Relaxed structures from a DFT study of N on O's site next to interstitial H in Ga2O3 (C2/m)

They can include metastable forms and reference structures, such as a clean host or a free molecule. Learned potentials proposed many of the starting structures, and made any amorphous part.

A periodic cell (Ga68HNO101, charge +1, net moment 1 μB), relaxed in HSE06:
171
Lattice="-3.3507 -4.5598 -11.2842 -1.3888 -12.1593 5.641 -10.8679 6.0797 -5.6454" pbc="T T T"
Ga -13.5 1.523 -15.282
O -13.065 -4.556 -13.499
O -13.072 -1.513 -13.502
O -13.068 1.513 -13.503
Ga -10.171 -3.041 -12.946
Ga -10.178 0 -12.943
O -9.168 -4.574 -12.686
O -9.187 -1.52 -12.65
Ga -13.405 -6.073 -12.337
Ga -13.404 -3.038 -12.342
Ga -13.406 -0.002 -12.335
Ga -7.315 -4.474 -12.243
O -11.511 -6.072 -11.65
O -5.415 -4.562 -11.678
O -11.513 -3.041 -11.654
O -11.522 0.006 -11.648
O -7.452 -6.076 -10.977
O -13.557 -7.591 -10.927
O -13.566 -4.559 -10.929
O -7.45 -3.025 -10.897
O -13.568 -1.521 -10.934
Ga -5.539 -6.079 -10.259
Ga -11.671 -10.632 -10.227
Ga -11.675 -7.595 -10.239
Ga -11.683 -4.556 -10.243
Ga -5.544 -3.026 -10.23
Ga -11.687 -1.516 -10.243
Ga -11.692 1.524 -10.235
O -3.605 -6.08 -10.025
O -9.755 -7.594 -9.93
O -9.761 -4.552 -9.933
O -9.779 -1.506 -9.91
O -9.782 1.533 -9.897
Ga -8.795 -9.121 -9.602
Ga -8.782 -6.072 -9.631
Ga -8.803 -3.023 -9.602
Ga -8.788 0.011 -9.619
O -12.016 -12.158 -9.078
O -12 -9.109 -9.072
O -5.88 -7.587 -9.101
O -12.008 -6.077 -9.081
O -5.878 -4.568 -9.1
O -12.019 -3.039 -9.086
O -5.9 -1.517 -9.087
O -12.04 0.005 -9.082
O -12.062 3.062 -9.059
O -8.323 -6.079 -7.86
O -8.319 -12.148 -7.849
O -8.324 -9.114 -7.839
O -8.321 -3.041 -7.841
O -8.316 -0.009 -7.848
Ga -5.443 -13.655 -7.305
Ga -5.439 -10.629 -7.3
Ga -11.557 -9.119 -7.296
Ga -5.438 -7.592 -7.314
Ga -11.562 -6.083 -7.305
Ga -5.443 -4.557 -7.312
Ga -11.575 -3.051 -7.307
Ga -5.455 -1.519 -7.317
Ga -11.573 -0.024 -7.31
Ga -11.529 2.996 -7.291
O -4.449 -12.145 -7.015
O -10.577 -10.641 -7.006
O -4.45 -9.11 -7.027
O -10.577 -7.598 -6.987
O -4.446 -6.073 -7.041
O -10.579 -4.564 -7.016
O -4.456 -3.035 -7.019
O -10.582 -1.535 -7.018
O -10.564 1.478 -7.018
N -10.535 4.561 -6.98
Ga -8.667 -13.649 -6.691
Ga -8.666 -10.632 -6.682
Ga -8.661 -7.594 -6.686
Ga -8.67 -4.565 -6.693
Ga -2.535 -3.047 -6.713
Ga -8.673 -1.522 -6.688
Ga -8.649 1.514 -6.691
O -6.784 -13.679 -6.005
O -6.779 -10.637 -6.002
O -12.905 -9.114 -5.997
O -6.774 -7.595 -6.012
O -12.904 -6.094 -5.997
O -6.784 -4.566 -6.014
O -6.778 -1.528 -6.001
O -6.771 1.507 -5.999
O -8.834 -12.151 -5.278
O -8.827 -9.116 -5.277
O -8.829 -6.082 -5.285
O -2.705 -4.55 -5.282
O -8.844 -3.048 -5.279
O -2.703 -1.525 -5.31
O -8.837 -0.012 -5.28
O -8.8 3.014 -5.272
Ga -6.941 -12.151 -4.596
Ga -6.937 -9.122 -4.593
Ga -13.05 -7.602 -4.618
Ga -6.934 -6.085 -4.602
Ga -6.976 -3.053 -4.603
Ga -6.972 0.006 -4.597
Ga -6.933 3.035 -4.585
O -5.026 -15.205 -4.283
O -5.03 -12.165 -4.272
O -5.026 -9.126 -4.276
O -5.022 -6.087 -4.278
O -11.174 -4.572 -4.259
O -5.058 -3.07 -4.278
O -11.171 -1.524 -4.274
O -5.057 0.02 -4.269
O -11.159 1.524 -4.287
O -11.162 -7.598 -4.197
Ga -4.142 -1.525 -4.173
Ga -4.037 -13.682 -3.995
Ga -4.04 -10.645 -3.987
Ga -10.153 -9.123 -3.973
Ga -4.038 -7.609 -3.988
Ga -10.152 -6.073 -3.974
Ga -4.037 -4.572 -3.975
Ga -10.187 -3.045 -3.979
Ga -10.182 -0.004 -3.986
Ga -10.151 3.033 -3.994
O -7.275 -10.642 -3.435
O -7.272 -7.601 -3.441
O -7.28 -4.568 -3.442
O -7.278 -1.524 -3.444
O -7.284 1.517 -3.429
H -2.586 -1.514 -2.465
O -3.543 -1.521 -2.332
O -3.575 -13.687 -2.22
O -3.579 -10.649 -2.21
O -9.67 -9.137 -2.209
O -3.579 -7.615 -2.212
O -9.669 -6.058 -2.209
O -3.597 -4.565 -2.195
O -9.702 -3.028 -2.213
O -3.6 1.523 -2.19
Ga -6.823 -10.646 -1.659
Ga -6.812 -7.604 -1.667
Ga -6.817 -4.561 -1.671
Ga -6.842 -1.521 -1.669
O -5.839 -12.172 -1.365
O -5.832 -9.127 -1.371
O -5.829 -6.08 -1.374
O -11.948 -4.515 -1.375
O -5.814 -3.027 -1.408
Ga -3.921 -12.165 -1.071
Ga -9.99 -7.598 -1.051
Ga -3.922 -6.111 -1.054
Ga -3.925 -9.132 -1.05
Ga -10.029 -4.546 -1.049
Ga -3.961 -3.125 -0.963
O -2.045 -9.132 -0.36
O -8.147 -7.6 -0.36
O -2.045 -6.08 -0.362
O -8.142 -4.54 -0.363
O -2.065 -3.033 -0.395
O -4.092 -10.656 0.366
O -4.09 -7.605 0.359
O -10.183 -6.047 0.371
O -4.094 -4.569 0.386
Ga -2.21 -7.608 1.049
Ga -2.215 -10.649 1.053
Ga -2.196 -4.575 1.06
O -6.413 -9.121 1.379
O -6.415 -6.081 1.373
Ga -5.425 -10.636 1.671
Ga -5.428 -7.599 1.661
O -2.584 -12.185 2.229
O -2.558 -9.126 2.207
O -2.546 -6.083 2.208
Ga -2.048 -12.112 3.997

A periodic cell (Ga68HNO101), relaxed in HSE06:
171
Lattice="-3.3507 -4.5598 -11.2842 -1.3888 -12.1593 5.641 -10.8679 6.0797 -5.6454" pbc="T T T"
Ga -13.525 1.514 -15.271
O -13.067 -4.556 -13.497
O -13.054 -1.516 -13.495
O -13.086 1.504 -13.49
Ga -10.178 -3.063 -12.952
Ga -10.272 -0.078 -12.992
O -9.183 -4.569 -12.66
O -9.208 -1.527 -12.665
Ga -13.388 -6.085 -12.338
Ga -13.404 -3.038 -12.334
Ga -13.446 -0.008 -12.331
O -11.515 -6.078 -11.654
O -5.388 -4.556 -11.652
O -11.517 -3.037 -11.652
O -11.54 -0.007 -11.651
O -13.558 -7.604 -10.932
O -7.44 -6.079 -10.927
O -13.571 -4.549 -10.936
O -7.442 -3.034 -10.924
O -13.576 -1.515 -10.925
Ga -11.693 -10.634 -10.274
Ga -11.682 -7.588 -10.215
Ga -5.557 -6.081 -10.239
Ga -11.687 -4.56 -10.231
Ga -5.545 -3.04 -10.245
Ga -11.681 -1.521 -10.244
Ga -11.747 1.529 -10.236
O -9.725 1.515 -10.062
O -9.794 -10.638 -9.865
O -9.761 -7.6 -9.935
O -3.646 -6.086 -9.911
O -9.77 -4.56 -9.917
O -9.761 -1.517 -9.92
Ga -8.784 -9.12 -9.622
Ga -8.778 -6.078 -9.614
Ga -8.781 -3.046 -9.62
Ga -8.748 -0.024 -9.61
O -12.033 -12.159 -9.109
O -12.062 -9.149 -9.103
O -5.898 -7.607 -9.09
O -12.046 -6.058 -9.085
O -5.884 -4.555 -9.091
O -12.026 -3.026 -9.087
O -5.889 -1.521 -9.082
O -11.998 0.01 -9.089
O -12.013 3.037 -9.086
O -8.267 -9.171 -7.865
O -8.241 -6.046 -7.866
O -8.311 -3.025 -7.851
O -8.361 -12.158 -7.845
O -8.328 0.011 -7.846
Ga -5.388 -10.644 -7.319
Ga -11.603 -9.003 -7.336
Ga -5.477 -7.605 -7.307
Ga -11.504 -6.099 -7.292
Ga -5.453 -4.56 -7.312
Ga -11.567 -3.033 -7.31
Ga -5.433 -1.52 -7.304
Ga -11.565 0.004 -7.305
Ga -11.569 3.045 -7.308
O -10.57 1.525 -7.052
O -4.427 -12.173 -7.023
O -4.446 -9.104 -7.025
N -10.545 -7.601 -6.968
O -4.479 -6.09 -7.018
O -10.563 -4.527 -7.028
O -4.454 -3.044 -7.02
O -10.576 -1.511 -7.024
O -10.585 4.559 -7.004
O -10.667 -10.675 -6.868
Ga -8.674 -13.685 -6.683
Ga -8.538 -10.642 -6.693
Ga -8.709 -7.595 -6.739
Ga -8.661 -4.558 -6.694
Ga -2.551 -3.045 -6.692
Ga -8.667 -1.522 -6.684
Ga -8.667 1.523 -6.677
O -6.773 -13.679 -6.012
O -6.718 -10.669 -6.006
O -12.94 -9.156 -6.005
O -6.816 -7.615 -6.011
O -12.92 -6.055 -6.003
O -6.771 -4.539 -6.001
O -6.776 -1.505 -6.009
O -6.77 1.521 -6.01
H -10.847 -10.656 -5.852
O -8.817 -12.163 -5.287
O -8.794 -9.208 -5.263
O -8.809 -6.026 -5.259
O -2.737 -4.578 -5.274
O -8.825 -3.021 -5.281
O -2.701 -1.525 -5.283
O -8.829 0.007 -5.287
O -8.832 3.034 -5.287
Ga -6.911 -12.172 -4.592
Ga -6.935 -9.12 -4.588
Ga -13.061 -7.591 -4.619
Ga -6.963 -6.076 -4.598
Ga -6.943 -3.036 -4.597
Ga -6.935 -0.003 -4.599
Ga -6.939 3.029 -4.621
O -5.022 -15.199 -4.275
O -5.008 -12.169 -4.27
O -5.029 -9.12 -4.276
O -5.052 -6.089 -4.27
O -11.167 -4.555 -4.275
O -5.034 -3.027 -4.272
O -11.155 -1.521 -4.279
O -5.026 0.004 -4.268
O -11.155 1.517 -4.289
O -11.17 -7.603 -4.19
Ga -4.021 -13.688 -3.982
Ga -4.035 -10.64 -3.984
Ga -10.137 -9.095 -3.985
Ga -4.048 -7.599 -3.981
Ga -10.172 -6.073 -4.001
Ga -4.081 -4.561 -3.977
Ga -10.169 -3.042 -3.989
Ga -4.034 -1.515 -3.982
Ga -10.169 -0.002 -3.987
Ga -10.173 3.037 -3.984
O -7.254 -10.655 -3.437
O -7.296 -7.605 -3.438
O -7.267 -4.551 -3.432
O -7.283 -1.514 -3.439
O -7.282 1.52 -3.444
O -3.574 -13.69 -2.205
O -3.596 -10.63 -2.208
O -9.717 -9.131 -2.21
O -3.59 -7.594 -2.207
O -9.712 -6.078 -2.217
O -3.594 -4.562 -2.21
O -9.702 -3.043 -2.216
O -3.579 -1.521 -2.207
O -3.595 1.525 -2.203
Ga -6.808 -10.645 -1.661
Ga -6.829 -7.599 -1.669
Ga -6.825 -4.559 -1.66
Ga -6.824 -1.527 -1.665
O -5.825 -12.166 -1.37
O -5.84 -9.115 -1.372
O -5.845 -6.082 -1.355
O -11.963 -4.562 -1.381
O -5.832 -3.041 -1.379
Ga -3.908 -12.158 -1.054
Ga -10.064 -7.594 -1.064
Ga -10.051 -4.559 -1.06
Ga -3.928 -9.117 -1.048
Ga -3.93 -6.077 -1.046
Ga -3.927 -3.039 -1.048
Ga -3.921 -0.004 -1.048
O -2.043 -9.105 -0.367
O -8.172 -7.603 -0.372
O -2.039 -6.076 -0.369
O -8.166 -4.566 -0.367
O -2.041 -3.046 -0.368
O -10.229 -6.09 0.346
O -4.099 -10.622 0.36
O -4.094 -7.59 0.364
O -4.094 -4.567 0.359
Ga -2.209 -10.644 1.037
Ga -2.199 -7.606 1.04
Ga -2.204 -4.564 1.042
O -6.424 -9.115 1.372
Ga -5.43 -10.634 1.66
Ga -5.437 -7.596 1.652
O -2.556 -12.161 2.203
O -2.548 -9.119 2.202
O -2.527 -6.088 2.2
Ga -2.086 -12.159 3.971
Ga -2.08 -9.123 3.973

A periodic cell (Ga68HNO101, charge +1, net moment 1 μB), relaxed in HSE06:
171
Lattice="-3.3507 -4.5598 -11.2842 -1.3888 -12.1593 5.641 -10.8679 6.0797 -5.6454" pbc="T T T"
Ga -13.517 1.52 -15.263
O -13.05 -4.563 -13.502
O -13.062 -1.515 -13.493
O -13.038 1.532 -13.491
Ga -10.167 -3.058 -12.954
Ga -10.175 -0.043 -12.957
O -9.184 -4.575 -12.657
O -9.176 -1.543 -12.659
Ga -13.409 -6.076 -12.347
Ga -13.385 -3.043 -12.342
Ga -13.381 0.009 -12.331
O -11.519 -6.086 -11.663
O -11.508 -3.042 -11.655
O -5.392 -4.566 -11.641
O -11.506 -0.002 -11.648
O -13.584 -7.602 -10.934
O -7.447 -6.088 -10.914
O -13.566 -4.556 -10.94
O -7.439 -3.043 -10.923
O -13.558 -1.514 -10.929
Ga -11.683 -10.659 -10.269
Ga -11.705 -7.599 -10.275
Ga -11.682 -4.542 -10.271
Ga -5.553 -6.08 -10.235
Ga -5.557 -3.045 -10.233
Ga -11.678 -1.512 -10.239
Ga -11.671 1.523 -10.234
O -9.81 -7.6 -9.869
O -3.64 -6.079 -9.909
O -9.776 -4.559 -9.911
O -9.767 -1.52 -9.914
O -9.751 1.528 -9.918
Ga -8.801 -9.117 -9.642
Ga -8.802 -6.083 -9.644
Ga -8.78 -3.041 -9.626
Ga -8.779 -0.004 -9.621
O -12.026 -12.17 -9.088
O -12.059 -9.139 -9.13
O -5.896 -7.596 -9.065
O -12.061 -6.06 -9.13
O -5.908 -4.566 -9.073
O -12.029 -3.03 -9.09
O -5.9 -1.521 -9.082
O -12.015 0.011 -9.08
O -12.002 3.048 -9.078
O -8.325 -12.153 -7.846
O -8.396 -9.095 -7.84
O -8.401 -6.105 -7.84
O -8.329 -3.048 -7.848
O -8.318 0.003 -7.849
Ga -11.654 -9.228 -7.372
Ga -11.659 -5.971 -7.371
Ga -5.438 -13.677 -7.304
Ga -5.435 -10.639 -7.303
Ga -5.341 -7.595 -7.322
Ga -5.439 -4.557 -7.303
Ga -11.578 -2.997 -7.314
Ga -5.446 -1.519 -7.308
Ga -11.569 0.018 -7.302
Ga -11.567 3.045 -7.295
O -4.452 -12.157 -7.016
O -10.592 -10.672 -7.028
O -4.421 -9.135 -7.016
O -4.417 -6.054 -7.015
O -10.599 -4.525 -7.029
O -4.457 -3.037 -7.012
O -10.575 -1.498 -7.017
O -10.573 1.53 -7.016
O -10.571 4.563 -7.035
N -10.783 -7.598 -6.911
Ga -8.656 -13.685 -6.695
Ga -8.682 -10.65 -6.679
Ga -8.444 -7.6 -6.677
Ga -8.69 -4.55 -6.681
Ga -2.554 -3.037 -6.683
Ga -8.665 -1.517 -6.696
Ga -8.665 1.515 -6.681
O -6.778 -13.675 -6.004
O -6.784 -10.618 -6.01
O -12.917 -9.125 -6.002
O -6.681 -7.596 -6.005
O -12.923 -6.069 -6.002
O -6.788 -4.581 -6.012
O -6.783 -1.528 -6.008
O -6.778 1.519 -6.003
H -10.647 -7.598 -5.878
O -8.828 -12.149 -5.283
O -8.815 -9.083 -5.291
O -8.819 -6.114 -5.293
O -2.691 -4.551 -5.275
O -8.836 -3.05 -5.285
O -2.712 -1.52 -5.271
O -8.83 -0.001 -5.284
O -8.828 3.039 -5.283
Ga -6.94 -12.164 -4.597
Ga -6.903 -9.136 -4.575
Ga -13.104 -7.596 -4.583
Ga -6.905 -6.066 -4.577
Ga -6.945 -3.04 -4.603
Ga -6.945 -0.003 -4.597
Ga -6.938 3.03 -4.597
O -5.034 -15.204 -4.264
O -5.03 -12.156 -4.268
O -5.006 -9.125 -4.262
O -11.116 -7.599 -4.328
O -5.009 -6.078 -4.263
O -11.148 -4.563 -4.281
O -5.035 -3.048 -4.268
O -11.165 -1.512 -4.275
O -5.035 0 -4.27
O -11.16 1.526 -4.269
Ga -4.049 -13.681 -3.977
Ga -4.02 -10.648 -3.98
Ga -10.134 -9.138 -3.955
Ga -4.02 -7.601 -3.977
Ga -10.14 -6.055 -3.958
Ga -4.027 -4.556 -3.974
Ga -10.179 -3.03 -3.985
Ga -4.059 -1.522 -3.974
Ga -10.171 0.005 -3.986
Ga -10.164 3.042 -3.984
O -7.29 -10.64 -3.438
O -7.264 -7.601 -3.448
O -7.29 -4.561 -3.442
O -7.283 -1.527 -3.445
O -7.284 1.514 -3.439
O -3.588 -13.678 -2.2
O -3.567 -10.646 -2.202
O -9.698 -9.116 -2.194
O -3.575 -7.6 -2.2
O -9.703 -6.084 -2.198
O -3.577 -4.557 -2.198
O -9.72 -3.042 -2.213
O -3.583 -1.524 -2.203
O -3.575 1.514 -2.207
Ga -6.83 -10.639 -1.66
Ga -6.818 -7.601 -1.665
Ga -6.826 -4.561 -1.667
Ga -6.827 -1.529 -1.673
O -5.847 -12.16 -1.375
O -5.834 -9.123 -1.38
O -5.836 -6.078 -1.376
O -11.97 -4.56 -1.378
O -5.841 -3.045 -1.357
Ga -3.947 -12.158 -1.041
Ga -3.924 -9.12 -1.046
Ga -10.057 -7.601 -1.033
Ga -3.925 -6.08 -1.046
Ga -10.063 -4.556 -1.049
Ga -3.926 -3.04 -1.045
Ga -3.924 -0.002 -1.048
O -2.04 -9.112 -0.36
O -8.16 -7.6 -0.368
O -2.041 -6.069 -0.357
O -8.171 -4.56 -0.377
O -2.039 -3.036 -0.354
O -10.226 -6.09 0.349
O -4.093 -10.639 0.363
O -4.092 -7.595 0.363
O -4.097 -4.55 0.371
Ga -2.203 -10.631 1.05
Ga -2.204 -4.557 1.05
Ga -2.209 -7.592 1.051
O -6.417 -9.12 1.372
O -6.425 -6.081 1.374
Ga -5.433 -10.641 1.662
Ga -5.431 -7.6 1.662
O -2.525 -12.16 2.206
O -2.541 -9.118 2.205
O -2.557 -6.07 2.211
Ga -2.089 -12.158 3.989
